Computed values

According to r²SCAN+rVV10, AgSn$_2$Bi (P4/mmm) has a mean Bader atomic volume of silver of 20.1 Å³, a mean Bader atomic volume of tin of 25.4 Å³ and a mean Bader atomic volume of bismuth of 30.1 Å³. According to DFT (r2SCAN), La$_3$Mg$_{11}$ (Immm) has a V/N of 27.4 Å³/atom. According to r²SCAN+U, Ba$_2$FeF$_6$ (Cmce) has a modulus of elasticity in shear of 21.1 GPa, an elastic modulus (E) of 56.5 GPa, a Poisson's ratio of 0.34, a mass per unit volume of 4.55 g/cm³, a bulk modulus of 58.9 GPa and an A^U of 0.18. According to DFT (r2SCAN), MnAu$_4$Zn (C2/m) has a net spin moment of 0.00 μB/atom.